Calculated properties

Crystal; Space group; Method; Result
TlBiMg2O6; R3; r2SCAN; "mean atoms-in-molecules (AIM) basin volume for Tl 15.8 Å^3; mean atoms-in-molecules (AIM) basin volume for Bi 13.2 Å^3; mean atoms-in-molecules (AIM) basin volume for Mg 4.7 Å^3; mean atoms-in-molecules (AIM) basin volume for O 13.8 Å^3"
Mg2WO5; Cmcm; r2SCAN; "principal component of the electric field gradient at the magnesium site 1.52 ×10²¹ V/m²; magnesium electric field gradient (EFG) asymmetry parameter 0.53; magnitude of e²qQ/h at the Mg site 7.31 MHz; highest-frequency Mg NQR line 2.09 MHz; principal component of the electric field gradient at the tungsten site 29.3 ×10²¹ V/m²; tungsten electric field gradient (EFG) asymmetry parameter 0.66"